First-principles data

Calculations on ScIrGe (Pnma, #62) (r2SCAN-relaxed structure, b < a < c) with r2SCAN + Boltzmann transport with a constant relaxation time (remark: this method missed its lab check on Hall coefficients for a constant mean free path; the mean Hall coefficient's sign depends on the scattering that is assumed) yield an ordinary Hall coefficient R0 at 295 K in a weak field parallel to a (negative for electron-like carriers) of 20.4 ×10⁻¹⁰ m³/C, an ordinary Hall coefficient R0 at 295 K in a weak field parallel to b (negative for electron-like carriers) of 7.48 ×10⁻¹⁰ m³/C, an ordinary Hall resistivity per unit field ρH/B at 295 K for weak B along c (negative for electron-like conduction) of -8.37 ×10⁻¹⁰ m³/C and a directionally averaged low-field Hall coefficient R0 at T = 295 K of 6.50 ×10⁻¹⁰ m³/C. Calculations on LiRhSn4 (I4/mcm, #140) (r²SCAN geometry) with LAK + Boltzmann transport with a constant relaxation time (remark: the same calculation in r2SCAN missed its lab check on Hall coefficients for a constant mean free path; a component's sign depends on the scattering that is assumed; may not be converged; so anisotropic that a polycrystal's value can lie far from the mean) yield an ordinary Hall coefficient R0 at 295 K in a weak field parallel to a (negative for electron-like carriers) of 2.54 ×10⁻¹⁰ m³/C, an ordinary Hall resistivity per unit field ρH/B at 295 K for weak B along c (negative for electron-like conduction) of 11.0 ×10⁻¹⁰ m³/C and a directionally averaged low-field Hall coefficient R0 at T = 295 K of 5.35 ×10⁻¹⁰ m³/C. Calculations on B2 AuCd (Pm-3m) (r2SCAN structure) with PBEsol + Boltzmann transport with a constant relaxation time (remark: the same calculation in r2SCAN missed its lab check on Hall coefficients for a constant mean free path; the lattice has imaginary phonons at 295 K in one or more functionals; the mean Hall coefficient's sign depends on the scattering that is assumed) yield an ordinary low-field Hall coefficient RH at 295 K (negative for electrons) of -0.023 ×10⁻¹⁰ m³/C. Calculations on Y3Ni6Al2 (Im-3m, #229) (r²SCAN geometry) with LAK + Boltzmann transport with a constant relaxation time (remark: the same calculation in r2SCAN missed its lab check on Hall coefficients for a constant mean free path; the mean Hall coefficient's sign depends on the scattering that is assumed) yield an ordinary low-field Hall coefficient RH at 295 K (negative for electrons) of -0.645 ×10⁻¹⁰ m³/C. With LAK + Boltzmann transport with a constant mean free path, we obtain for Rh8Zn5B4 (Cmmm) (r2SCAN structure, axes c < a < b) (remark: the same calculation in r2SCAN missed its lab check; so anisotropic that a polycrystal's value can lie far from the mean) an ordinary Hall coefficient R0 at 295 K in a weak field parallel to a (negative for electron-like carriers) of 3.33 ×10⁻¹⁰ m³/C, an ordinary Hall coefficient R0 at 295 K in a weak field parallel to b (negative for electron-like carriers) of 2.23 ×10⁻¹⁰ m³/C, an ordinary Hall resistivity per unit field ρH/B at 295 K for weak B along c (negative for electron-like conduction) of -0.530 ×10⁻¹⁰ m³/C and a directionally averaged low-field Hall coefficient R0 at T = 295 K of 1.68 ×10⁻¹⁰ m³/C. Calculations on YPb2 (Cmcm, #63) (r2SCAN-relaxed structure, c < a < b) with HSE06 + Boltzmann transport with a constant relaxation time (remark: the same calculation in r2SCAN missed its lab check on Hall coefficients for a constant mean free path; a component's sign depends on the scattering that is assumed) yield an ordinary Hall coefficient R0 at 295 K in a weak field parallel to a (negative for electron-like carriers) of -0.878 ×10⁻¹⁰ m³/C, an ordinary Hall coefficient R0 at 295 K in a weak field parallel to b (negative for electron-like carriers) of -1.79 ×10⁻¹⁰ m³/C, an ordinary Hall resistivity per unit field ρH/B at 295 K for weak B along c (negative for electron-like conduction) of -2.65 ×10⁻¹⁰ m³/C and a directionally averaged low-field Hall coefficient R0 at T = 295 K of -1.77 ×10⁻¹⁰ m³/C. Calculations on InTaS2 (P63/mmc, #194) (r²SCAN geometry) with LAK + Boltzmann transport with a constant relaxation time (remark: the same calculation in r2SCAN missed its lab check on Hall coefficients for a constant mean free path; without dispersion, so weakly bound layers or chains may lie too far apart; so anisotropic that a polycrystal's value can lie far from the mean) yield an ordinary Hall coefficient R0 at 295 K in a weak field parallel to a (negative for electron-like carriers) of 0.731 ×10⁻¹⁰ m³/C, an ordinary Hall resistivity per unit field ρH/B at 295 K for weak B along c (negative for electron-like conduction) of -1.83 ×10⁻¹⁰ m³/C and a directionally averaged low-field Hall coefficient R0 at T = 295 K of -0.122 ×10⁻¹⁰ m³/C. With HSE06 + Boltzmann transport with a constant relaxation time, we obtain for B2 ScAl (r²SCAN geometry) (remark: the same calculation in r2SCAN missed its lab check on Hall coefficients for a constant mean free path) an ordinary low-field Hall coefficient RH at 295 K (negative for electrons) of -1.44 ×10⁻¹⁰ m³/C. With LAK + Boltzmann transport with a constant relaxation time, we obtain for BaIr2Si2 (P21/c, #14) (r²SCAN geometry, b < c < a setting) (remark: the same calculation in r2SCAN missed its lab check on Hall coefficients for a constant mean free path; so anisotropic that a polycrystal's value can lie far from the mean) a directionally averaged low-field Hall coefficient R0 at T = 295 K of 2.23 ×10⁻¹⁰ m³/C. Calculations on RhGa3 (Cmcm, #63) (structure optimized with r2SCAN, axes chosen so that b > c > a) with PBEsol + Boltzmann transport with a constant mean free path (remark: the same calculation in r2SCAN missed its lab check) yield an ordinary Hall coefficient R0 at 295 K in a weak field parallel to a (negative for electron-like carriers) of 4.13 ×10⁻¹⁰ m³/C, an ordinary Hall coefficient R0 at 295 K in a weak field parallel to b (negative for electron-like carriers) of 1.48 ×10⁻¹⁰ m³/C, an ordinary Hall resistivity per unit field ρH/B at 295 K for weak B along c (negative for electron-like conduction) of 1.45 ×10⁻¹⁰ m³/C and a directionally averaged low-field Hall coefficient R0 at T = 295 K of 2.35 ×10⁻¹⁰ m³/C. With PBEsol + Boltzmann transport with a constant relaxation time, we obtain for Nb5B6 (Cmmm) (r2SCAN structure, axes a < c < b) (remark: the same calculation in r2SCAN missed its lab check on Hall coefficients for a constant mean free path) an ordinary Hall coefficient R0 at 295 K in a weak field parallel to a (negative for electron-like carriers) of -5.88 ×10⁻¹⁰ m³/C, an ordinary Hall coefficient R0 at 295 K in a weak field parallel to b (negative for electron-like carriers) of -2.49 ×10⁻¹⁰ m³/C, an ordinary Hall resistivity per unit field ρH/B at 295 K for weak B along c (negative for electron-like conduction) of -1.09 ×10⁻¹⁰ m³/C and a directionally averaged low-field Hall coefficient R0 at T = 295 K of -3.15 ×10⁻¹⁰ m³/C. Calculations on Heusler AgAuZn2 (r²SCAN geometry) with HSE06 + Boltzmann transport with a constant mean free path (remark: the same calculation in r2SCAN missed its lab check) yield an ordinary low-field Hall coefficient RH at 295 K (negative for electrons) of 0.532 ×10⁻¹⁰ m³/C. With LAK + Boltzmann transport with a constant relaxation time, we obtain for V2IrB2 (Pnnm, #58) (r2SCAN-relaxed structure, c < a < b) (remark: the same calculation in r2SCAN missed its lab check on Hall coefficients for a constant mean free path; a component's sign depends on the scattering that is assumed; so anisotropic that a polycrystal's value can lie far from the mean) an ordinary Hall coefficient R0 at 295 K in a weak field parallel to a (negative for electron-like carriers) of -2.36 ×10⁻¹⁰ m³/C, an ordinary Hall coefficient R0 at 295 K in a weak field parallel to b (negative for electron-like carriers) of -0.432 ×10⁻¹⁰ m³/C, an ordinary Hall resistivity per unit field ρH/B at 295 K for weak B along c (negative for electron-like conduction) of -1.11 ×10⁻¹⁰ m³/C and a directionally averaged low-field Hall coefficient R0 at T = 295 K of -1.30 ×10⁻¹⁰ m³/C. With r2SCAN + spin-orbit coupling + Boltzmann transport with a constant relaxation time, we obtain for CrB-type YGe (Cmcm) (r2SCAN structure, axes c < a < b) (remark: the same calculation in r2SCAN missed its lab check on Hall coefficients for a constant mean free path; a component's sign depends on the scattering that is assumed; so anisotropic that a polycrystal's value can lie far from the mean) an ordinary Hall coefficient R0 at 295 K in a weak field parallel to a (negative for electron-like carriers) of -0.112 ×10⁻¹⁰ m³/C, an ordinary Hall coefficient R0 at 295 K in a weak field parallel to b (negative for electron-like carriers) of 6.61 ×10⁻¹⁰ m³/C, an ordinary Hall resistivity per unit field ρH/B at 295 K for weak B along c (negative for electron-like conduction) of 8.53 ×10⁻¹⁰ m³/C and a directionally averaged low-field Hall coefficient R0 at T = 295 K of 5.01 ×10⁻¹⁰ m³/C. With r2SCAN + Boltzmann transport with a constant mean free path, we obtain for HfPdSi (Pnma) (r2SCAN structure, axes b < a < c) (remark: this method missed its lab check; its Fermi surface is small, so slight doping could change this greatly; the mean Hall coefficient's sign depends on the scattering that is assumed; the bands' parts of the mean Hall coefficient nearly cancel, so unequal scattering could change even its sign) an ordinary Hall coefficient R0 at 295 K in a weak field parallel to a (negative for electron-like carriers) of -81.6 ×10⁻¹⁰ m³/C, an ordinary Hall coefficient R0 at 295 K in a weak field parallel to b (negative for electron-like carriers) of 94.0 ×10⁻¹⁰ m³/C, an ordinary Hall resistivity per unit field ρH/B at 295 K for weak B along c (negative for electron-like conduction) of 57.1 ×10⁻¹⁰ m³/C and a directionally averaged low-field Hall coefficient R0 at T = 295 K of 23.2 ×10⁻¹⁰ m³/C. Calculations on Ru2P (Pnma, #62) (r2SCAN-relaxed structure, b < a < c) with LAK + Boltzmann transport with a constant relaxation time (remark: the same calculation in r2SCAN missed its lab check on Hall coefficients for a constant mean free path; a component's sign depends on the scattering that is assumed) yield an ordinary Hall coefficient R0 at 295 K in a weak field parallel to a (negative for electron-like carriers) of -5.50 ×10⁻¹⁰ m³/C, an ordinary Hall coefficient R0 at 295 K in a weak field parallel to b (negative for electron-like carriers) of -7.36 ×10⁻¹⁰ m³/C, an ordinary Hall resistivity per unit field ρH/B at 295 K for weak B along c (negative for electron-like conduction) of -6.97 ×10⁻¹⁰ m³/C and a directionally averaged low-field Hall coefficient R0 at T = 295 K of -6.61 ×10⁻¹⁰ m³/C. Calculations on PbTaSe2 (P-6m2, #187) (r²SCAN geometry) with PBEsol + Boltzmann transport with a constant relaxation time (remark: the same calculation in r2SCAN missed its lab check on Hall coefficients for a constant mean free path; the lattice has imaginary phonons at 295 K in one or more functionals; a component's sign depends on the scattering that is assumed; so anisotropic that a polycrystal's value can lie far from the mean) yield an ordinary Hall coefficient R0 at 295 K in a weak field parallel to a (negative for electron-like carriers) of 1.63 ×10⁻¹⁰ m³/C, an ordinary Hall resistivity per unit field ρH/B at 295 K for weak B along c (negative for electron-like conduction) of -0.743 ×10⁻¹⁰ m³/C and a directionally averaged low-field Hall coefficient R0 at T = 295 K of 0.840 ×10⁻¹⁰ m³/C. Calculations on Hf3Ni4Ge4 (Immm, #71) (r2SCAN-relaxed structure, a < b < c) with r2SCAN + spin-orbit coupling + Boltzmann transport with a constant mean free path (remark: the same calculation in r2SCAN missed its lab check; so anisotropic that a polycrystal's value can lie far from the mean) yield an ordinary Hall coefficient R0 at 295 K in a weak field parallel to a (negative for electron-like carriers) of 7.12 ×10⁻¹⁰ m³/C, an ordinary Hall coefficient R0 at 295 K in a weak field parallel to b (negative for electron-like carriers) of -12.9 ×10⁻¹⁰ m³/C, an ordinary Hall resistivity per unit field ρH/B at 295 K for weak B along c (negative for electron-like conduction) of 31.3 ×10⁻¹⁰ m³/C and a directionally averaged low-field Hall coefficient R0 at T = 295 K of 8.51 ×10⁻¹⁰ m³/C. Calculations on Ni2VAl (Fm-3m, #225) (r²SCAN geometry) with LAK + Boltzmann transport with a constant mean free path (remark: the same calculation in r2SCAN missed its lab check; the lattice has imaginary phonons at 295 K in one or more functionals) yield an ordinary low-field Hall coefficient RH at 295 K (negative for electrons) of 2.56 ×10⁻¹⁰ m³/C. Calculations on Cu3Au-type ZrPt3 (r²SCAN geometry) with PBEsol + Boltzmann transport with a constant relaxation time (remark: the same calculation in r2SCAN missed its lab check on Hall coefficients for a constant mean free path; the mean Hall coefficient's sign depends on the scattering that is assumed) yield an ordinary low-field Hall coefficient RH at 295 K (negative for electrons) of 24.4 ×10⁻¹⁰ m³/C. Calculations on NiPdSi (P-62m, #189) (r²SCAN geometry) with HSE06 + Boltzmann transport with a constant mean free path (remark: the same calculation in r2SCAN missed its lab check; the mean Hall coefficient's sign depends on the scattering that is assumed) yield an ordinary Hall coefficient R0 at 295 K in a weak field parallel to a (negative for electron-like carriers) of 6.81 ×10⁻¹⁰ m³/C, an ordinary Hall resistivity per unit field ρH/B at 295 K for weak B along c (negative for electron-like conduction) of -7.45 ×10⁻¹⁰ m³/C and a directionally averaged low-field Hall coefficient R0 at T = 295 K of 2.06 ×10⁻¹⁰ m³/C. Calculations on La3Ta2N6 (I4/mmm, #139) (r²SCAN geometry) with r2SCAN + Boltzmann transport with a constant mean free path (remark: this method missed its lab check; so anisotropic that a polycrystal's value can lie far from the mean; numerically unsure, as it hardly conducts in one direction) yield an ordinary Hall coefficient R0 at 295 K in a weak field parallel to a (negative for electron-like carriers) of -35.9 ×10⁻¹⁰ m³/C, an ordinary Hall resistivity per unit field ρH/B at 295 K for weak B along c (negative for electron-like conduction) of -12.9 ×10⁻¹⁰ m³/C and a directionally averaged low-field Hall coefficient R0 at T = 295 K of -28.2 ×10⁻¹⁰ m³/C. Calculations on BaRh2Si2 (P21/c, #14) (r²SCAN geometry, b < c < a setting) with r2SCAN + spin-orbit coupling + Boltzmann transport with a constant relaxation time (remark: the same calculation in r2SCAN missed its lab check on Hall coefficients for a constant mean free path; the mean Hall coefficient's sign depends on the scattering that is assumed; so anisotropic that a polycrystal's value can lie far from the mean) yield a directionally averaged low-field Hall coefficient R0 at T = 295 K of -1.36 ×10⁻¹⁰ m³/C. Calculations on Sc2Au2Sn (P4/mbm, #127) (r²SCAN geometry) with LAK + Boltzmann transport with a constant relaxation time (remark: the same calculation in r2SCAN missed its lab check on Hall coefficients for a constant mean free path; so anisotropic that a polycrystal's value can lie far from the mean) yield an ordinary Hall coefficient R0 at 295 K in a weak field parallel to a (negative for electron-like carriers) of -1.25 ×10⁻¹⁰ m³/C, an ordinary Hall resistivity per unit field ρH/B at 295 K for weak B along c (negative for electron-like conduction) of 4.35 ×10⁻¹⁰ m³/C and a directionally averaged low-field Hall coefficient R0 at T = 295 K of 0.613 ×10⁻¹⁰ m³/C. With r2SCAN + Boltzmann transport with electron-phonon scattering, we obtain for HfOs (Pm-3m) (remark: this method missed its lab check on Hall coefficients for a constant mean free path) an ordinary low-field Hall coefficient RH at 295 K (negative for electrons) of 18.6 ×10⁻¹⁰ m³/C and a 295 K carrier Hall mobility (phonon scattering only) of 460 cm2/V·s. With PBEsol + Boltzmann transport with electron-phonon scattering, we obtain for NiH (Fm-3m, #225) (remark: the same calculation in r2SCAN missed its lab check on Hall coefficients for a constant mean free path) an ordinary low-field Hall coefficient RH at 295 K (negative for electrons) of -0.159 ×10⁻¹⁰ m³/C and a 295 K carrier Hall mobility (phonon scattering only) of 4.0 cm2/V·s. With r2SCAN + spin-orbit coupling + Boltzmann transport with a constant relaxation time, we obtain for D023 Pd3In (r²SCAN geometry) (remark: the same calculation in r2SCAN missed its lab check on Hall coefficients for a constant mean free path) an ordinary Hall coefficient R0 at 295 K in a weak field parallel to a (negative for electron-like carriers) of 11.2 ×10⁻¹⁰ m³/C, an ordinary Hall resistivity per unit field ρH/B at 295 K for weak B along c (negative for electron-like conduction) of 2.19 ×10⁻¹⁰ m³/C and a directionally averaged low-field Hall coefficient R0 at T = 295 K of 8.17 ×10⁻¹⁰ m³/C. Calculations on LaPt4In (F-43m) (r2SCAN structure) with r2SCAN + spin-orbit coupling + Boltzmann transport with a constant mean free path (remark: the same calculation in r2SCAN missed its lab check; the mean Hall coefficient's sign depends on the scattering that is assumed) yield an ordinary low-field Hall coefficient RH at 295 K (negative for electrons) of 1.30 ×10⁻¹⁰ m³/C. With PBEsol + Boltzmann transport with a constant relaxation time, we obtain for Nb4CoSi (P4/mcc) (r2SCAN structure) (remark: the same calculation in r2SCAN missed its lab check on Hall coefficients for a constant mean free path; a component's sign depends on the scattering that is assumed) an ordinary Hall coefficient R0 at 295 K in a weak field parallel to a (negative for electron-like carriers) of 2.55 ×10⁻¹⁰ m³/C, an ordinary Hall resistivity per unit field ρH/B at 295 K for weak B along c (negative for electron-like conduction) of -0.187 ×10⁻¹⁰ m³/C and a directionally averaged low-field Hall coefficient R0 at T = 295 K of 1.64 ×10⁻¹⁰ m³/C. Calculations on LuNiBC (P4/nmm) (r2SCAN structure) with HSE06 + Boltzmann transport with a constant relaxation time (remark: the same calculation in r2SCAN missed its lab check on Hall coefficients for a constant mean free path; a component's sign depends on the scattering that is assumed) yield an ordinary Hall coefficient R0 at 295 K in a weak field parallel to a (negative for electron-like carriers) of -6.21 ×10⁻¹⁰ m³/C, an ordinary Hall resistivity per unit field ρH/B at 295 K for weak B along c (negative for electron-like conduction) of -0.407 ×10⁻¹⁰ m³/C and a directionally averaged low-field Hall coefficient R0 at T = 295 K of -4.28 ×10⁻¹⁰ m³/C. Calculations on ScIr3Si7 (R-3c, #167) (r²SCAN geometry) with r2SCAN + Boltzmann transport with a constant relaxation time (remark: this method missed its lab check on Hall coefficients for a constant mean free path; its Fermi surface is small, so slight doping could change this greatly; the mean Hall coefficient's sign depends on the scattering that is assumed) yield an ordinary Hall coefficient R0 at 295 K in a weak field parallel to a (negative for electron-like carriers) of 179 ×10⁻¹⁰ m³/C, an ordinary Hall resistivity per unit field ρH/B at 295 K for weak B along c (negative for electron-like conduction) of 39.6 ×10⁻¹⁰ m³/C and a directionally averaged low-field Hall coefficient R0 at T = 295 K of 133 ×10⁻¹⁰ m³/C. With PBEsol + Boltzmann transport with a constant relaxation time, we obtain for CaZn11 (I41/amd) (r2SCAN structure) (remark: the same calculation in r2SCAN missed its lab check on Hall coefficients for a constant mean free path; the mean Hall coefficient's sign depends on the scattering that is assumed) an ordinary Hall coefficient R0 at 295 K in a weak field parallel to a (negative for electron-like carriers) of -1.94 ×10⁻¹⁰ m³/C, an ordinary Hall resistivity per unit field ρH/B at 295 K for weak B along c (negative for electron-like conduction) of -0.091 ×10⁻¹⁰ m³/C and a directionally averaged low-field Hall coefficient R0 at T = 295 K of -1.32 ×10⁻¹⁰ m³/C.